Simulation summary

1. gaseous AlH3(OMe2)⁺, doublet, cation of: (dimethyl ether)trihydridoaluminium: ωB97X-D3(BJ) largest H-Al-O angle 112 degrees